DFT results

Formula; Space group; Case; Functional; Remark; Surface energy [J/m²]
(11-20)-oriented Ta7Mo surface; R-3m, #166; 9.2 Å slab; HSE; doubtful: it includes the strain energy of another functional's geometry; 2.65
(110)-oriented La2Ni2O5 surface; P42/m, #84; 9.3 Å slab; r2SCAN+rVV10; -; 1.50
Cu2InAlS2Se2; C2; (100) surface, 8.3 Å film; DFT-LDA; doubtful: it includes the strain energy of another functional's geometry; 1.04
(11-20)-oriented B3P2As surface; P3m1, #156; 9.8 Å slab; SCAN+rVV10; doubtful: it includes the strain energy of another functional's geometry; 2.04
(11-20)-oriented SrNiH6 surface; R-3m, #166; 9.3 Å slab; MACE-MPA-0+D3(BJ) (machine-learned potential); -; 0.88
(10-10)-oriented Sr2NH surface; R-3m, #166; 6.5 Å slab; WC; doubtful: it includes the strain energy of another functional's geometry; 1.04
(11-20)-oriented Be6NiZn surface; R-3m, #166; 5.5 Å slab; r²SCAN; -; 1.78
ScSe; P-6m2; (11-20) surface, 12.6 Å film; GGA-PBEsol; -; 1.01
(100)-oriented Ca2SnTe3 surface; Immm, #71; 8.9 Å slab; HSE; doubtful; 0.41
BaCu2Si; Pmmn; (010) surface, 13.1 Å film; r2SCAN+SOC; doubtful: it includes the strain energy of another functional's geometry; 0.93
AcZnPO; P4/nmm; (100) surface, 6.1 Å film; GGA-PBEsol; -; 1.02
(10-10)-oriented Sc3Ru2Ir surface; P-3m1, #164; 11.7 Å slab; GGA-PBEsol; -; 2.33
(110)-oriented TaVW4 surface; P4/mmm, #123; 6.7 Å slab; r2SCAN+SOC; doubtful: it includes the strain energy of another functional's geometry; 3.42
(101)-oriented FeIr3Ga2 surface; P4/mmm, #123; 11.4 Å slab; HSE; doubtful: it includes the strain energy of another functional's geometry; 2.43
Pt2Ag; P-3m1; (10-11) surface, 13.6 Å film; r²SCAN; -; 1.67
Ta10W; C2/m; (001) surface, 12.3 Å film; GGA-PBEsol; -; 3.01
(101)-oriented Ti3Mo2Zn surface; P4/mmm, #123; 6.0 Å slab; AM05; doubtful: it includes the strain energy of another functional's geometry; 2.63
(100)-oriented ZrPdSn surface; Pnma, #62; 13.0 Å slab; r²SCAN; doubtful: it includes the strain energy of another functional's geometry; 1.55
(100)-oriented BiSb3Se6 surface; P21/m, #11; 11.4 Å slab; HSE; -; 0.14
(001)-oriented KScTi2O6 surface; C2/c, #15; 5.9 Å slab; HSE; -; 0.48
(100)-oriented Ag2B2SSe3 surface; C2, #5; 13.5 Å slab; PET-MAD-S 1.6 (machine-learned potential); -; 0.45
Ta2W3Si10; C2/m; (100) surface, 12.5 Å film; GGA-PBEsol; -; 2.51
(110)-oriented Ce2Ru2Al surface; Cmce, #64; 10.1 Å slab; HSE; doubtful: it includes the strain energy of another functional's geometry; 1.04
(10-10)-oriented ScS surface; P63/mmc, #194; 12.3 Å slab; HSE; doubtful: it includes the strain energy of another functional's geometry; 0.92